Computed values

PtS3Se3Sn2 (Cm), under biaxial strain of +1% in the (001) plane | LDA (remark: doubtful: it relaxed to a cell whose proportions differ from the given one's by over 8%) | V/N: 21.3 Å^3/atom
CoNiTe2O2 (P4mm) | PBEsol+SOC | density of states within about 0.2 eV of the Fermi energy: 0.661 states/eV per atom | maximum atom-resolved spin moment: 0.458 Bohr magnetons | largest magnitude of the atomic orbital moment μ_L: 0.069 Bohr magnetons
La3O12Si2Y2 (C2/m) | HSE06 | E_form: -3.20 eV atom⁻¹
Ca2O4Sn (Pbam), under biaxial strain of +3% in the (001) plane | rigid-ion Morse (force field) (remark: without LO-TO splitting) | top zone-centre optical mode: 689 cm⁻¹
Al2Co3Cu (P4mm) | MACE-MPA-0 (machine-learned potential) | B_0: 155 GPa
AgInSnTe4 (I-4) | LDA | B_0: 33 GPa
Br5IInNa2Y (P1) | mBEEF (remark: doubtful: it includes the strain energy of another functional's geometry) | E_form: -1.72 eV atom⁻¹
In4N3Sb (R3m) | PET-OMat-S (machine-learned potential) (remark: without LO-TO splitting) | top zone-centre optical mode: 557 cm⁻¹
BaCdOPo (P63mc) | r2SCAN (remark: without LO-TO splitting) | top zone-centre optical mode: 492 cm⁻¹
AgCdCuSe4Sn (I-4) | r2SCAN | E_form: -0.43 eV atom⁻¹
AlH4Na (Cmcm), constrained to the NaGaH4 lattice | DD-RSH-CAM | calculated energy gap: 7.96 eV
HfAuAl (P-62m) | r2SCAN | density of states within about 0.2 eV of the Fermi energy: 0.312 states/eV per atom | total-energy difference E − E_F-43m: -22.92 meV atom⁻¹
BaSe3Si (C2/m) | PBEsol | V/N: 27.8 Å^3/atom
AsCs2PSr2 (P4mm) | r2SCAN | V/N: 40.3 Å^3/atom
Nb6NiRh (Pm-3) | r2SCAN+rVV10 | V/N: 16.5 Å^3/atom
delafossite CoO2Pd, shear strain of +3.6% between the [11-20] and [1-100] directions | PBEsol+DMFT | long-time d-shell moment in the paramagnet (maximum over sites): 0.041 Bohr magnetons | largest unscreened (instantaneous) d-shell local moment: 1.032 Bohr magnetons | effective mass enhancement: 1.216
AgCaSi2Zn (I-4m2), +3% biaxial strain parallel to (001), zero out-of-plane strain | OFR2 | density of states within about 0.2 eV of the Fermi energy: 0.216 states/eV per atom | total energy per atom referenced to zero strain: 16.53 meV atom⁻¹ | average in-plane stress (tensile positive): 4.873 GPa
AlGaSTe2 (Cc) | LDA | directional harmonic mean hole mass ⟨1/m_h*⟩⁻¹: 0.577 m₀
TiPtTe4 (P-3m1) | OFR2 | density of states within about 0.2 eV of the Fermi energy: 0.434 states/eV per atom
NbZrCN (R3m) | HSE06 (remark: without LO-TO splitting) | top zone-centre optical mode: 637 cm⁻¹
Cs3NaS (Pm-3m) | PBEsol | lowest zone-center optical phonon frequency (negative if imaginary): 19.20 cm⁻¹ | linear birefringence (e-ray index minus o-ray index): 0.000
Br2Cl4Rb2Ti (I4/mmm), under biaxial strain of +0.8% in the (001) plane | r2SCAN | total energy per atom referenced to zero strain: 0.236 meV atom⁻¹ | average in-plane stress (tensile positive): 0.157 GPa
Pb2SiO4 (I4/mmm) | HISS | average electron effective mass: 0.32 m₀
YPb2BiO6 (C2/m) | PBEsol (remark: without LO-TO splitting) | top zone-centre optical mode: 649 cm⁻¹
F6FeRb (R-3m) | PBEsol (remark: doubtful) | average electron effective mass: 5.70 m₀
BiCuSn (F-43m) | LDA | V/N: 23.2 Å^3/atom
MnO2Se2Sr2Zn (Cm) | r2SCAN (remark: doubtful) | directional harmonic mean hole mass ⟨1/m_h*⟩⁻¹: 1.137 m₀
Br3Cl2Cs2OTa (Fmm2) | MACE-MPA-0 (machine-learned potential) | frequency of the highest optical mode at Γ in the computed cell: 916.9 cm⁻¹ | mixing enthalpy with respect to I4mm Cs2TaOCl5 and I4mm Cs2TaOBr5: -0.092 meV atom⁻¹
RbI2 (I4/mmm) | WC | lowest zone-center optical phonon frequency (negative if imaginary): 12.01 cm⁻¹
Cl6Rb2S (Fm-3m), +0.5% strain applied along the [111] axis | PBEsol+D3(BJ) | total energy per atom referenced to zero strain: 0.067 meV atom⁻¹ | longitudinal stress in uniaxial tension (+) or compression (−): 0.170 GPa
Fe5Mn3 (R32) | SevenNet-l3i5 (machine-learned potential) (remark: doubtful: it relaxed to a cell whose proportions differ from the given one's by over 8%) | isotropic aggregate V_S: 3.131 km/s | elastic-constant Debye temperature T_D: 461.4 K
Br6NaRbTe (P312) | PBEsol | average electron effective mass: 1.42 m₀